First-principles data

GaSe, doped with 10^17 cm⁻³ Be, grown at 650 °C with anion share 1; VASP (PBEsol) (remark: in holes, at the solubility limit); log10 of the doping limit in cm⁻³ 17.10
monoclinic Cd(OH)2·2H2O in C2/m, No. 12; r²SCAN+rVV10; V/N 8.1 Å^3/atom